First-principles data

Within HISS, CaCu4P2 [R-3m] (ε_biax = +0.5% in the (0001) plane) is found to have a density of states within about 0.2 eV of the Fermi energy of 0.068 states/eV per atom, a strain energy of 0.511 meV per atom and an average in-plane stress (σxx + σyy)/2 (tensile > 0) of 1.167 GPa.

Within r2SCAN-L, Cd2SnPbGe2P2As2 [P1] (ε_biax = +0.8% in the (100) plane) is found to have a density of states within about 0.2 eV of the Fermi energy of 0.075 states/eV per atom.

Within SOGGA11, Nb4Co [I4/m] (in the Nb4Rh lattice) is found to have a density of states within about 0.2 eV of the Fermi energy of 0.965 states/eV per atom.

Within r2SCAN+rVV10, WFeCoSi [F-43m] is found to have a density of states within about 0.2 eV of the Fermi energy of 0.448 states/eV per atom, an average Fermi velocity of 4.283 10⁵ m/s, a spin polarization ratio near the Fermi energy of 77.59 % and a max. atomic spin moment ms of 1.475 μ_B.

HfIrPtNi [Pmmm] was studied in hybrid DFT (HSE06) (remark: doubtful: the cells may be in different spin or electronic states, so their differences needn't come from the stated change), where its density of states within about 0.2 eV of the Fermi energy equals 0.188 states/eV per atom, its polycrystalline shear modulus in the Voigt-Reuss-Hill approximation equals 115.6 GPa and its Young's modulus (Voigt–Reuss–Hill average) equals 295.4 GPa.

Hf2WPd [P4/mmm] (+1.5% strain applied along the [110] axis) was studied in TPSS, where its density of states within about 0.2 eV of the Fermi energy equals 0.691 states/eV per atom and its average Fermi velocity equals 4.327 10⁵ m/s.

TaNbCo3Cu [R3m] was studied in DFT (r2SCAN), where its density of states within about 0.2 eV of the Fermi energy equals 1.059 states/eV per atom.

delafossite PtCoO2 (shear strain of +0.75% between the [0001] and [11-20] directions) was studied in r2SCAN+SOC, where its density of states within about 0.2 eV of the Fermi energy equals 0.113 states/eV per atom, its strain energy equals 0.155 meV per atom and its shear stress σs equals 0.647 GPa.

VMoIrAu [Pmmm] (in the VMoIrRh lattice) was studied in HSEsol, where its density of states within about 0.2 eV of the Fermi energy equals 0.450 states/eV per atom and its average Fermi velocity equals 5.156 10⁵ m/s.

InSn [I41/amd] was studied in r2SCAN+D3(BJ)-ATM, where its density of states within about 0.2 eV of the Fermi energy equals 0.463 states/eV per atom and its average Fermi velocity equals 12.56 10⁵ m/s.

Within HSE12, Ni2Au [I4/mmm] (remark: doubtful: it relaxed to a cell whose proportions differ from the given one's by over 8%) is found to have a density of states within about 0.2 eV of the Fermi energy of 0.364 states/eV per atom, a spin polarization ratio near the Fermi energy of -53.67 % and a max. atomic spin moment ms of 1.122 μ_B.

GaSbSSe2 [P3m1] was studied in rVV10, where its density of states within about 0.2 eV of the Fermi energy equals 0.051 states/eV per atom.

Zr2PdN [R3m] was studied in r2SCAN+rVV10, where its density of states within about 0.2 eV of the Fermi energy equals 0.669 states/eV per atom and its average Fermi velocity equals 2.863 10⁵ m/s.

MnRuPdAl [F-43m] was studied in mBEEF (remark: not the ground state), where its density of states within about 0.2 eV of the Fermi energy equals 0.555 states/eV per atom, its average Fermi velocity equals 2.902 10⁵ m/s, its spin polarization ratio near the Fermi energy equals 71.50 % and its max. atomic spin moment ms equals 3.830 μ_B.

Within DFT (PBEsol), V3Cu2 [I4/mmm] is found to have a density of states within about 0.2 eV of the Fermi energy of 0.733 states/eV per atom, a polycrystalline shear modulus in the Voigt-Reuss-Hill approximation of 72.40 GPa, a Young's modulus (Voigt–Reuss–Hill average) of 192.8 GPa, a C11 of 267.3 GPa, a C12 of 169.8 GPa and a C13 of 135.8 GPa.

Within HSEsol, YAg2Zn2 [I4/mmm] (ε_biax = -1.2% in the (110) plane) is found to have a density of states within about 0.2 eV of the Fermi energy of 0.433 states/eV per atom, a strain energy of 3.017 meV per atom and an average in-plane stress (σxx + σyy)/2 (tensile > 0) of -2.137 GPa.

WNi2 [Cmcm] was studied in MS2, where its density of states within about 0.2 eV of the Fermi energy equals 0.426 states/eV per atom.

La2Au2SbP [P3m1] was studied in hybrid DFT (HSE06), where its density of states within about 0.2 eV of the Fermi energy equals 0.265 states/eV per atom.

Within DFT (PBEsol), La3Bi2Se [Immm] is found to have a density of states within about 0.2 eV of the Fermi energy of 0.385 states/eV per atom, a polycrystalline shear modulus in the Voigt-Reuss-Hill approximation of 31.11 GPa, a Young's modulus (Voigt–Reuss–Hill average) of 79.36 GPa, a Poisson's ratio (Voigt–Reuss–Hill average) of 0.276, a longitudinal wave velocity of the polycrystalline aggregate of 3.598 km s⁻¹ and a transverse elastic wave velocity in the polycrystal of 2.003 km s⁻¹.

La2Ag2SiSn [P3m1] was studied in HSE03, where its density of states within about 0.2 eV of the Fermi energy equals 0.188 states/eV per atom.

Within r2SCAN+rVV10, WPtS2Se2 [C2/m] is found to have a density of states within about 0.2 eV of the Fermi energy of 0.427 states/eV per atom.

Within DFT (r2SCAN), Al3N2Sb [P3m1] is found to have a density of states within about 0.2 eV of the Fermi energy of 0.167 states/eV per atom.

Within DFT (r2SCAN), RuGe2 [C2/m] (uniaxial [100] strain of +1%, laterally clamped) is found to have a density of states within about 0.2 eV of the Fermi energy of 0.169 states/eV per atom, a strain energy of 1.522 meV per atom and a uniaxial stress (+ tensile, − compressive) of 3.239 GPa.

VAg3 [Pm-3m] (in the VPd3 lattice) was studied in r2SCAN+rVV10, where its density of states within about 0.2 eV of the Fermi energy equals 0.468 states/eV per atom, its average Fermi velocity equals 4.153 10⁵ m/s, its spin polarization ratio near the Fermi energy equals 8.23 % and its max. atomic spin moment ms equals 2.791 μ_B.

Within DFT (PBEsol), V3Te [Pm-3n] is found to have a density of states within about 0.2 eV of the Fermi energy of 0.658 states/eV per atom, a polycrystalline shear modulus in the Voigt-Reuss-Hill approximation of 109.1 GPa, a Young's modulus (Voigt–Reuss–Hill average) of 275.8 GPa, a C11 of 365.0 GPa, a C12 of 110.2 GPa and a C44 of 98.31 GPa.

CsCl-type VRu (+3% strain applied along the [111] axis) was studied in HISS, where its density of states within about 0.2 eV of the Fermi energy equals 0.911 states/eV per atom, its average Fermi velocity equals 4.943 10⁵ m/s, its strain energy equals -8.513 meV per atom and its uniaxial stress (+ tensile, − compressive) equals 0.654 GPa.

Within r2SCAN+rVV10, Ni2Cu2Al [I4/mmm] (ε_biax = +2% in the (001) plane) is found to have a density of states within about 0.2 eV of the Fermi energy of 0.456 states/eV per atom, a strain energy of 2.962 meV per atom and an average in-plane stress (σxx + σyy)/2 (tensile > 0) of 2.057 GPa.

vanadium monosulfide [P-6m2] was studied in rSCAN, where its density of states within about 0.2 eV of the Fermi energy equals 0.738 states/eV per atom and its average Fermi velocity equals 3.533 10⁵ m/s.

Within SCAN+rVV10, AgCu3 [Pmmm] is found to have a density of states within about 0.2 eV of the Fermi energy of 0.294 states/eV per atom.

Within DFT (r2SCAN), HfNb2RuN4 [P3m1] is found to have a density of states within about 0.2 eV of the Fermi energy of 0.268 states/eV per atom.

Within DFT (r2SCAN), BaAg3Ge [I4mm] is found to have a density of states within about 0.2 eV of the Fermi energy of 0.385 states/eV per atom.

Within v2-sregTM, Cu2HgPbS4 [I-42m] (under an applied pressure of 3 GPa) is found to have a density of states within about 0.2 eV of the Fermi energy of 0.215 states/eV per atom.